Calculated properties

compound & symmetry & case & theory & remark & cross-section at the first peak of the N K edge by the Bethe-Salpeter equation [Mb] \\
\hline
trigonal ammonium hexafluorotitanate(IV) & P-3m1 & - & the Bethe-Salpeter equation for an X-ray absorption spectrum (on r2SCAN's bands) & - & 9.04 \\
trigonal Ca$_{2}$CN$_{2}$F$_{2}$ & P-3m1 & - & the Bethe-Salpeter equation for an X-ray absorption spectrum (on r2SCAN's bands) & - & 5.13 \\
NOCl & P21/c & - & the Bethe-Salpeter equation for an X-ray absorption spectrum (on r2SCAN's bands) & - & 14.3 \\
rhombohedral magnesium carbodiimide & R-3m & element: N & the Bethe-Salpeter equation for an X-ray absorption spectrum (on r2SCAN's bands) & - & 4.52 \\
orthorhombic Hf$_{4}$BaN$_{6}$ & Cmcm & - & the Bethe-Salpeter equation for an X-ray absorption spectrum (on r2SCAN's bands) & at one of N's 4 sites & 1.94 \\
monoclinic nitrosyl bromide & P2$_{1}$/c & - & the Bethe-Salpeter equation for an X-ray absorption spectrum (on r2SCAN's bands) & - & 13.72 \\
CsNO3 & Pmmn & - & the Bethe-Salpeter equation for an X-ray absorption spectrum (on r2SCAN's bands) & - & 7.11 \\
α-lithamide & - & - & the Bethe-Salpeter equation for an X-ray absorption spectrum (on r2SCAN's bands) & - & 1.40 \\
orthorhombic Ga$_{2}$MgSiN$_{4}$ & Pmn2$_{1}$ & - & the Bethe-Salpeter equation for an X-ray absorption spectrum (on r2SCAN's bands) & at one of N's 3 sites & 2.92 \\
monoclinic Tb$_{2}$C$_{3}$N$_{6}$ & C2/m & - & the Bethe-Salpeter equation for an X-ray absorption spectrum (on r2SCAN's bands) & - & 2.22 \\
zinc blende gallium mononitride & F-43m & - & the Bethe-Salpeter equation for an X-ray absorption spectrum (on r2SCAN's bands) & - & 3.11 \\
tetragonal ZrBaN$_{2}$ & P4/nmm & - & the Bethe-Salpeter equation for an X-ray absorption spectrum (on r2SCAN's bands) & at one of N's 2 sites & 2.60 \\
orthorhombic ZnSnN2 & Pna21 & element: N, site: N2 & the Bethe-Salpeter equation for an X-ray absorption spectrum (on r2SCAN's bands) & at one of N's 2 sites & 2.05 \\
rhombohedral cadmium carbodiimide & R-3m & - & the Bethe-Salpeter equation for an X-ray absorption spectrum (on r2SCAN's bands) & - & 2.15 \\
tetragonal Ga$_{2}$ZnGeN$_{4}$ & I-42m & - & the Bethe-Salpeter equation for an X-ray absorption spectrum (on r2SCAN's bands) & - & 3.19 \\
trigonal caesium nitrite & P3$_{1}$21 & - & the Bethe-Salpeter equation for an X-ray absorption spectrum (on r2SCAN's bands) & - & 7.20 \\
orthorhombic PNF$_{2}$ & Cmc2$_{1}$ & - & the Bethe-Salpeter equation for an X-ray absorption spectrum (on r2SCAN's bands) & - & 3.93 \\